Calculated properties

Compound  Space group  Theory  Frequency of the most intense IR-active phonon [cm⁻¹]  Intensity of the strongest IR band [km/mol]  Infrared intensity sum [km/mol]  Highest longitudinal-optic (LO) polar mode frequency [cm⁻¹]  experiment
wurtzite magnesium monosulfide  P6<sub>3</sub>mc  r2SCAN  340  499  768  436  MgS (NaCl type, Fm-3m): zone-centre LO phonon = 430 cm⁻¹
AgCuS (copper silver sulfide)  Cmcm  r2SCAN  288  153  318  311  -